Within bond-order (force field), zincblende gallium monoarsenide (+2% biaxial strain parallel to (110)) is found to have a total energy per atom referenced to zero strain of 8.219 meV per atom and a mean in-plane stress σ∥ (positive = tensile) of 2.846 GPa. WZrO2 (P-6, hexagonal) (at 4 gigapascals) was studied in DFT (PBE), where its volume change equals -1.788 %. Within MACE-MPA-0 (machine-learned potential), Zn2InPO2 (I4/mmm) is found to have an average volume per atom of 15.0 Å3/atom. Within HSE06@PBE, Ba2PbSnF8 (P4mm) is found to have a computed Eg (direct) of 4.301 eV.